Calculated properties

PbAl2Te4 in Cccm | r²SCAN+rVV10 | average volume per atom: 32.3 Å3/atom
IrZnGa2 in P42nm | r²SCAN | average volume per atom: 17.7 Å3/atom
TaS2 in P63/mmc | r²SCAN | theoretical density: 6.61 g/cc | energy relative to competing phases: -20 meV/atom | cohesive energy: 5.82 eV per atom | Fermi-level density of states: 0.55 per eV per atom [measured: density 6.86 g/cm³ (hexagonal); TaS2 (phase not stated): cohesive energy 5.87 eV per atom]
CsSrBiO3 in P213 | r²SCAN | average volume per atom: 24.2 Å3/atom
Cu2AuVSe4 in P-42c | r²SCAN | phonon MFP at 50% of cumulative κ_L at 300 K from the Boltzmann transport equation with r2SCAN: 111.3 nm | isotope-pure κ_ph at T = 300 K, averaged over directions (BTE, r2SCAN): 1.94 W/(m·K) | proportion of heat-carrying phonon scattering due to four-phonon interactions in an r2SCAN BTE calculation at 300 K: 18.6 %
Hf(SeO3)2 in R-3 | DD-RSH-CAM with spin-orbit coupling | offset of the lowest direct gap above the band gap calculated with DD-RSH-CAM: 0.56 eV
ordered Cd0.15Zn0.85O in Pm | HSE06 | computed band gap E_g: 2.18 eV
ScSbO4 in P21212, (102) surface plane | r²SCAN | specific surface energy: 1.56 J/m^2
NaScTi15O32 in Pm | B3LYP | optical permittivity ε_opt: 4.97 | lowest optical phonon frequency at Γ: 82 cm^-1 | maximum phonon frequency ω_max at Γ (with NAC): 1021 cm^-1
Pb7Sb2F20 in C2/m | r²SCAN+rVV10 | theoretical density: 7.33 g/cc | energy relative to competing phases: 23 meV/atom | cohesive energy: 4.11 eV per atom
Cu3VTeS3 in R3m | HSE06 | computed direct band gap: 2.02 eV
orthorhombic antiperovskite Ba3SiO | r²SCAN+rVV10 | average volume per atom: 30.4 Å3/atom
Li3Y13O10N6 in P4/mmm | r²SCAN | reflectance contrast between polarisations at 633 nm: 21 points | mean interband contribution to Im ε between 800 and 2500 nm: 7.1 | volume-normalized absorption cross-section of a small spherical particle in water, averaged over λ = 700–1350 nm: 43.9 μm² per μm³ | volume-normalized absorption cross-section of a small spherical particle in water, averaged over λ = 400–700 nm: 10.6 μm² per μm³
Ag2HgSiTe4 in I-4, temperature: 600, bands: hse06, carriers: holes, doping: 19 | strained cells' levels (r²SCAN, without spin-orbit coupling) | hole deformation potential: 2.7 eV
VSbO3 in Pnma | r²SCAN+U | lowest optical phonon frequency at Γ: 91 cm^-1
NaAuSn2Cl6 in Pa-3 | r²SCAN | magnetic moment per atom: 0.00 μ_B/atom
ordered Ga0.25Al0.75As in P63mc | r²SCAN+rVV10 | formation enthalpy: -0.56 eV per atom
Li4Pt in I4/m | r²SCAN | magnetic moment per atom: 0.00 μ_B/atom
PbSn2O6 in Pbcn | r²SCAN | bulk modulus: 176 GPa
MgAuZn2 in F-43m | G0W0@r²SCAN | excited-electron lifetime at 2 eV from one-shot GW: 14.9 fs | mean free path for inelastic scattering of 2 eV electrons at the G0W0 level: 18.9 nm | mean free path for inelastic scattering of 5 eV electrons at the G0W0 level: 3.8 nm | G0W0 quasiparticle lifetime of holes 2 eV below the Fermi level: 12.5 fs | G0W0 hole inelastic mean free path at 2 eV: 14.8 nm
SrO2 in I4/mmm, (001) surface plane | r²SCAN | ionization potential (IP): 5.07 eV
Lu2O3 in R-3c | HSE06 | computed direct band gap: 5.90 eV | computed E_g (with SOC): 5.86 eV [measured: Lu2O3 (Ia-3): band gap 5.5 eV; Lu2O3 (cubic, Ia-3): band gap 5.8 eV]
TaIrGe in F-43m | HSE06 | computed direct band gap: 2.47 eV | theoretical density: 13.92 g/cc | energy relative to competing phases: -179 meV/atom
Ca2Mg2AlON3 in P3m1, temperature: 300, grain: 20 | r²SCAN | κ_L along c at 300 K (r2SCAN-BTE): 7.23 W/(m·K)